When Sr3Cu2O6 [I4/mmm] is calculated with r2SCAN, the mean net atomic charge of Sr from Bader analysis is 1.60 e, the mean net atomic charge of Cu from Bader analysis is 1.27 e and the mean net atomic charge of O from Bader analysis is -1.22 e.
We ran r2SCAN on cubic RuBaO3 and found that its wavelength of the dip in R(λ) is 700 nm and its dip reflectance is 6 %.
We ran r2SCAN on NbNpRb2O6 [Fm-3m, cubic] and found that its net spin moment is 0.00 μB/atom.
When La2Pd3AuGa4 [P-4m2] is calculated with r2SCAN, the spectral width of the indefinite-permittivity range is 0.00 eV and the mean interband ε″ (800–2500 nm) is 40.